formula & symmetry & system & functional & result \\
\hline
Ge4Se9 & Pca21 & - & HSE06+D3 & net magnetic moment μ 0.00 μB per atom \\
BeTiN2 & P63mc & - & DFT-r2SCAN & compression modulus 238 GPa \\
Hf$_{3}$CeO$_{8}$ & P$\bar{1}$ & - & DFT-r2SCAN & shear elastic modulus 68 GPa; elastic modulus (E) 173 GPa \\
Ga$_{13}$Cs$_{3}$As$_{10}$ & R$\bar{3}$ & - & r2SCAN+rVV10 & compression modulus 56 GPa \\
Nb$_{2}$Sr$_{7}$O$_{12}$ & R32 & - & DFT-r2SCAN & net magnetic moment μ 0.00 μB per atom \\
BaHg & Pm-3m & (221) surface & DFT-r2SCAN & WF 2.42 eV \\
AlSe & P6$_{3}$/mmc & H interstitial & the study of a defect (r2SCAN+rVV10, against HSE06's band edges) & defect formation energy at mid-gap under the most favorable growth conditions 1.03 eV \\
ScC & Pnma & (210) surface & DFT-r2SCAN & WF 3.47 eV \\
ZnEr$_{3}$N & Pnma & - & DFT-r2SCAN & mean atomic volume 20.2 Å³/atom \\
VSbO$_{5}$ & C2/c & - & r2SCAN+rVV10 & density ρ 4.25 g/cm3; signed distance to the hull of all other phases (positive above) -12 meV/atom; atomization energy per atom 5.15 eV atom⁻¹ \\
GeSb$_{6}$Te & Pm & - & r2SCAN+rVV10 & density ρ 6.48 g/cm3; signed distance to the hull of all other phases (positive above) 41 meV/atom; atomization energy per atom 2.90 eV atom⁻¹; density of states at the Fermi energy 0.05 per eV per atom \\
Ta3Si & P42/n & - & DFT-PBEsol & mean atomic volume 16.5 Å³/atom \\